Simulation summary

crystal, space group, theory, remark, mass density [g cm⁻³], measured
Sb2(SO4)3, "R-3, no. 148", r2SCAN meta-GGA, elastically unstable, 3.30, -
Sr3Cu3(PO4)4, "C2/c, no. 15", r2SCAN meta-GGA, -, 4.03, -
Ti4GeBi2, "I4/mcm, no. 140", r2SCAN meta-GGA, -, 8.14, -
Li2O2, "Immm, no. 71", r2SCAN meta-GGA, -, 2.26, Li2O2 (P63/mmc): density = 2.31 g/cm³